* H$_2$O adsorbed on OH-terminated amorphous SiO$_2$ (4.1 OH nm⁻²), molecular adsorption, coverage 0.69 nm⁻²: rev-vdW-DF2//r2SCAN+rVV10 (remark: the same calculation in r2SCAN+rVV10 missed its lab check; one small patch, and a learned potential made the glass; the surface is metastable, as it has a lower form) adsorption energy (negative if bound) -0.74 eV